Within Meep, on r2SCAN with the gap of HSE06, SiSe2 (space group I-4) is found to have a 193 nm extinction ratio as a wire-grid polarizer of 47.6 dB and a wire-grid polarizer transmittance at 193 nm of 27 %.
Within Meep, on r2SCAN with the gap of HSE06, orthorhombic CuFe2Se3 (space group Pnma, No. 62) is found to have a 193 nm extinction ratio as a wire-grid polarizer of 38.2 dB and a wire-grid polarizer transmittance at 193 nm of 29 %.
trigonal Nd4Cd15S21 (space group P31m, No. 157) was studied in Meep, on r2SCAN with the gap of HSE06, where its 193 nm extinction ratio as a wire-grid polarizer equals 37.0 dB and its wire-grid polarizer transmittance at 193 nm equals 24 %.
Within Meep, on r2SCAN+U with the gap of HSE06, monoclinic LiCu3Hf2O6 (space group C2/m, No. 12) is found to have a 193 nm extinction ratio as a wire-grid polarizer of 24.1 dB and a wire-grid polarizer transmittance at 193 nm of 32 %.
Within Meep, on r2SCAN with the gap of HSE06, tetragonal CaAl2C2 (space group I4/mmm, No. 139) is found to have a 193 nm extinction ratio as a wire-grid polarizer of 26.3 dB and a wire-grid polarizer transmittance at 193 nm of 31 %.
Within Meep, on r2SCAN with the gap of G0W0@r2SCAN, triclinic GaVO4 (space group P-1, No. 2) (gap: G0W0, wavelength: 193, period: 100, width: 30, height: 150) is found to have a 193 nm extinction ratio as a wire-grid polarizer of 49.9 dB and a wire-grid polarizer transmittance at 193 nm of 28 %.
Within Meep, on r2SCAN+D4 with the gap of HSE06, trigonal MgZrTe2I2 (space group P-3m1, No. 164) (gap: HSE06, wavelength: 193, period: 100, width: 30, height: 150) is found to have a 193 nm extinction ratio as a wire-grid polarizer of 37.0 dB and a wire-grid polarizer transmittance at 193 nm of 25 %.
Within an index that was given by hand, triclinic Bi3Mg2Ta3O14 (space group P1, No. 1) (gap: HSE06, wavelength: 193, period: 100, width: 30, height: 150) (remark: with an index that was given by hand) is found to have a 193 nm extinction ratio as a wire-grid polarizer of 59.5 dB, a wire-grid polarizer transmittance at 193 nm of 28 %, a n (film, λ = 193 nm) of 2.21 and a film extinction coefficient at 193 nm of 1.18.
GdYC4 (space group Cmmm) was studied in Meep, on r2SCAN, where its 193 nm extinction ratio as a wire-grid polarizer equals 21.6 dB and its wire-grid polarizer transmittance at 193 nm equals 36 %.
La16As2O16Te3Se2 (space group Immm) (gap: HSE06, wavelength: 193, period: 100, width: 27, height: 150) was studied in Meep, on r2SCAN+rVV10 with the gap of HSE06, where its 193 nm extinction ratio as a wire-grid polarizer equals 39.7 dB and its wire-grid polarizer transmittance at 193 nm equals 36 %.
Within Meep, on r2SCAN+rVV10 with the gap of HSE06, orthorhombic In3TeS2Cl3 (space group Cmc21, No. 36) is found to have a 193 nm extinction ratio as a wire-grid polarizer of 35.3 dB and a wire-grid polarizer transmittance at 193 nm of 26 %.
tetragonal Ge3SiO4Se4 (space group P-4, No. 81) was studied in Meep, on r2SCAN with the gap of HSE06, where its 193 nm extinction ratio as a wire-grid polarizer equals 36.5 dB and its wire-grid polarizer transmittance at 193 nm equals 25 %.
Sn4TeSe3 (space group Pm) was studied in Meep, on r2SCAN+rVV10 with the gap of HSE06, where its 193 nm extinction ratio as a wire-grid polarizer equals 13.0 dB and its wire-grid polarizer transmittance at 193 nm equals 29 %.
monoclinic K14TlY10Sc5S30 (space group C2, No. 5) was studied in Meep, on r2SCAN with the gap of HSE06, where its 193 nm extinction ratio as a wire-grid polarizer equals 59.3 dB and its wire-grid polarizer transmittance at 193 nm equals 28 %.
Within Meep, on r2SCAN+rVV10 with the gap of HSE06, monoclinic NaBiO2 (space group C2/c, No. 15) is found to have a 193 nm extinction ratio as a wire-grid polarizer of 31.6 dB and a wire-grid polarizer transmittance at 193 nm of 27 %.
Within an index that was given by hand, tetragonal YAg3OBr4 (space group P4/nmm, No. 129) (gap: HSE06, wavelength: 193, period: 100, width: 30, height: 150) (remark: with an index that was given by hand) is found to have a 193 nm extinction ratio as a wire-grid polarizer of 62.9 dB, a wire-grid polarizer transmittance at 193 nm of 28 %, a n (film, λ = 193 nm) of 2.21 and a film extinction coefficient at 193 nm of 1.18.